Simulation summary

[r²SCAN] LaHfN2 (No. 166): real part of the dielectric function at 633 nm = -1.5, imaginary part of the relative permittivity at 633 nm = 2.0
[r²SCAN] NbIrB3 (No. 63): real part of the dielectric function at 633 nm = 3.3, imaginary part of the relative permittivity at 633 nm = 22
[r²SCAN] LaPdGeP (No. 129): real part of the dielectric function at 633 nm = 11, imaginary part of the relative permittivity at 633 nm = 7.4
[r²SCAN] Pt8In2Sb (No. 123): real part of the dielectric function at 633 nm = -11, imaginary part of the relative permittivity at 633 nm = 36
[r²SCAN] IrPdB (No. 43): real part of the dielectric function at 633 nm = -0.56, imaginary part of the relative permittivity at 633 nm = 18
[r²SCAN] SrCuAu4Ga2 (R-3m): real part of the dielectric function at 633 nm = -10, imaginary part of the relative permittivity at 633 nm = 18
[r²SCAN] YSc2MgC (No. 123): real part of the dielectric function at 633 nm = 6.3, imaginary part of the relative permittivity at 633 nm = 14
[r²SCAN] Y2CuZn16 (No. 160): real part of the dielectric function at 633 nm = 0.52, imaginary part of the relative permittivity at 633 nm = 22
[r²SCAN] Mg3Ag12Al (No. 123): real part of the dielectric function at 633 nm = -15, imaginary part of the relative permittivity at 633 nm = 1.8
[r²SCAN] HfTi5 (Immm): real part of the dielectric function at 633 nm = 0.58, imaginary part of the relative permittivity at 633 nm = 30
[r²SCAN] Ca2Ga3Si (No. 25): real part of the dielectric function at 633 nm = 21, imaginary part of the relative permittivity at 633 nm = 15
[r2SCAN+rVV10] Y3In2Te6 (C2/m): real part of the dielectric function at 633 nm = 11, imaginary part of the relative permittivity at 633 nm = 3.2
[r²SCAN] Y2Rh5SiB2 (No. 127): real part of the dielectric function at 633 nm = 5.9, imaginary part of the relative permittivity at 633 nm = 18
[r2SCAN+rVV10] Sr3YS4 (No. 65): real part of the dielectric function at 633 nm = 1.8, imaginary part of the relative permittivity at 633 nm = 0.58
[r²SCAN] ZrZn3 (No. 194): real part of the dielectric function at 633 nm = -0.46, imaginary part of the relative permittivity at 633 nm = 17
[r²SCAN] La7Sn3 (C2/m): real part of the dielectric function at 633 nm = -2.6, imaginary part of the relative permittivity at 633 nm = 21